DFT results

formula	symmetry	system	theory	remark	result
V9Hg2B16	R-3m	(0001) surface	DFT (r2SCAN)	-	specific surface energy 0.57 J/m^2
CuTaO₃	R-3c, no. 167	-	DFT (r2SCAN)	-	net magnetization 0.00 μ_B/atom
W₂Re₃O₂N₈H₅	Cm, no. 8	(201) face	r²SCAN+rVV10	may be polar	specific surface energy 1.99 J/m^2
Y9N11	P4/mmm	-	DFT (r2SCAN)	-	ρ_calc 5.14 g cm⁻³; energy above the convex hull of competing phases 64 meV per atom; cohesive energy E_c 6.19 eV atom⁻¹